CH$_{3}$CH$_{2}$CH$_{2}$CH$_{3}$ on tetragonal WSi$_{2}$(112) with Si termination was studied in rev-vdW-DF2, where its d(C–C) in the adsorbate equals 1.53 Å.
H at an interstitial site in amorphous In-Ga-Zn oxide (In:Ga:Zn = 1:3:2 at. ratio) was studied in r2SCAN (remark: a learned potential made the glass; not checked against measurements; leaves out levels buried in the valence band; some of its traps are shallow in r2SCAN, and may ionise in a larger cell), where its standard deviation over sites of the filled Kohn-Sham defect level (charge -1, as a hydroxyl beside two trapped electrons) equals 0.39 eV.
Within r2SCAN, an In atom (bonded to 4 O and 1 H; to 5 O without the defect; 1.95 Å from the defect) at an O vacancy holding two H (charge 0; as two H on metals; the missing O was bonded to 3 In; nearest metals In at 1.7 Å, In at 2.3 Å, In at 2.3 Å, In at 3.1 Å and In at 3.6 Å) in amorphous 10:1:1 indium-gallium-zinc oxide (remark: such values missed their lab check, which had only other elements; a learned potential made the glass) is found to have a quadrupole coupling constant C_Q of ¹¹⁵In of 251 MHz and an EFG asymmetry parameter η of 0.67.
The reaction Si-O + NH3 → Si-NH2 + H-O of one molecule with one Si-O bond in Si$_{40}$O$_{70}$ model of amorphous SiOₓ with x = 1.75 (one typical site, bond length 1.63 Å, attacked Si bound to 3 O and 1 Si, leaving O bound to 2 Si with a bond angle of 144°) was studied in r2SCAN+rVV10 (remark: the glass is a bond-switching model; other bonds change too), where its zero-point contribution to the energy of reaction (referenced to the isolated molecule and pristine glass) equals 0.12 eV.
Within PBE0-D3(BJ)//ωB97X-D3(BJ), the splitting of a free WCl$_{3}$Br$_{2}$ molecule into neutral WCl$_{2}$Br$_{2}$ and Cl fragments (remark: not checked against measurements) is found to have a BDE(0 K) of 2.74 eV.
Within ωB97X-D3(BJ), gaseous Fe(CO)4(OH2)⁻ (doublet, in loosely held pieces, anion of: aquatetracarbonyliron) is found to have a Hirshfeld partial charge on iron of -0.15 e and a Hirshfeld atomic spin population of iron of 0.82.
Mg on Si's site in 4H-SiC [P63mc] (4H polytype, charge -1, spin 1/2, on the quasi-cubic site of Si, about Cs symmetry, nucleus: Si with 4 C at 1.85 to 1.89 Å, 1.85 Å from the atom with the most spin, mean of 2 alike) was studied in HSE06 (remark: the isotropic part lacks core polarization), where its smallest-magnitude principal value of the ²⁹Si hyperfine tensor equals 27.4 MHz, its ²⁹Si principal hyperfine coupling constant (intermediate in magnitude) equals 28.4 MHz and its silicon-29 hyperfine interaction along the principal axis of strongest coupling equals 29.8 MHz.
Within r2SCAN, Ir (fcc) sigma-9 (221)[1$\bar{1}$0] symmetric tilt boundary containing O (lowest-energy site, one solute atom per 0.89 nm²) is found to have a d$_{min}$(O-Ir) at the O solute of 2.02 Å, a Bader charge of the oxygen solute of -0.82 e and a Voronoi volume of the O solute of 14.9 Å^3.
the gas-phase reaction ZnH(SMe) → Zn + MeSH was studied in PBE0-D3(BJ), where its magnitude of the imaginary vibrational frequency at the first-order saddle point equals 894 cm⁻¹, its transition-state Zn-H bond length (bond being broken) equals 1.618 Å, its transition-state Zn-S bond length (bond being broken) equals 2.391 Å and its R$_{TS}$(S-H) for bond formation equals 2.102 Å.
Within LAK on r2SCAN geometries, an O atom (bonded to 2 In and 2 Zn at 2.03 to 2.10 Å) in amorphous InZnO_x (In/Zn = 2/1) (sample 1, generated by quenching, no defect introduced) (remark: such values missed their lab check; a learned potential made the glass) is found to have an oxygen-17 quadrupolar coupling C_Q of 2.50 MHz.
Within HSE06, interstitial C near the interface of SiO$_{2}$ on the polar faces of 4H-SiC (depth 0.5 Å in 4H-SiC, interface 1, (0001) Si-face 4H-SiC against SiO$_{2}$, 2 C + 1 Si coordinated (charge +2), 1 C + 3 Si coordinated (charge -2)) (remark: one site in one model; this method missed its lab check) is found to have an isotropic hyperfine constant a$_{iso}$ for C$\bar{1}$3 on the atom carrying the most spin, charge state +1 of 116.5 MHz.
Ti substituting for Co at the Σ11 (113)[1-10] symmetric tilt grain boundary in fluorite CoSi2 (2.13 solute atoms per nm²) was studied in PBEsol + Landauer transport (remark: the same calculation in r2SCAN missed its lab check on pure metals' clean boundaries; the solute changed the boundary's structure; may not be converged), where its increase in resistance-area product over the clean boundary equals 0.2 fΩ m², its specific resistance (resistance × area) equals 2.08 fΩ m², its average electron reflection coefficient equals 62.7 % and its Landauer G/A equals 0.3021 ×10¹⁵ S/m².
Within B2GP-PLYP-D3(BJ)//ωB97X-D3(BJ), gaseous Nb(NH2)5 (name: pentaamidoniobium) (remark: not checked against measurements) is found to have an AIE of 7.50 eV, an adiabatic electron affinity (AEA) of 0.56 eV and a vertical electron detachment energy of the anion of 1.07 eV.
the SnCl$_{4}$ adsorption complex on OH-covered amorphous HfO$_{2}$, with 6.7 OH groups/nm² (associative (non-dissociative) adsorption at 0.84 nm⁻²) was studied in rev-vdW-DF2//r2SCAN+rVV10 (remark: not checked against measurements; one small patch, and a learned potential made the glass), where its E$_{ad}$ (negative values indicate attraction to the surface) equals -1.75 eV.
A Cl atom (bonded to 3 Ru of the surface) of reacted Si(nPr)Cl3 (split into C3H7Cl2Si (on Ru) and Cl (on Ru)) on adsorbate-free Ru(0001) (surface coverage 0.99 nm⁻²) was studied in r2SCAN+rVV10 (remark: other products may be lower), where its shortest adsorbate–surface Cl–Ru distance equals 2.47 Å, its longest adsorbate–surface Cl–Ru bond equals 2.49 Å and its height relative to the topmost heavy atom of the surface before adsorption equals 1.9 Å.
Within r2SCAN, interstitial H in a stack of monoclinic HfO$_{2}$(001) sandwiched between TaN(001) electrodes (1.8 angstrom from the electrode's outer atomic plane at interface no. 1, 7.5×10¹³ per square centimetre) (remark: one site in one model) is found to have an electrons donated by the defect to the electrode (Bader) of -0.15, a H–Ta bond length, the shortest bond of the H atom of 1.91 Å and a charge state of the H atom by Bader charge partitioning of -0.63 e.